dissociation of adsorbed cyclo[C(CH2CH3)(O)CHCHCHCH] into adsorbed EtCp and adsorbed O on the Ir(100) surface by harmonic transition-state theory on r2SCAN+rVV10//rev-vdW-DF2 (remark: the same calculation in rev-vdW-DF2 missed its lab check on barriers) -> lg(k_fwd/s⁻¹) at 200 °C 6.0, lg(k_fwd/s⁻¹) at 300 °C 7.3, lg(k_fwd/s⁻¹) at 400 °C 8.2, lg(k_rev/s⁻¹) at 300 °C, site-normalised, unit coverages -0.3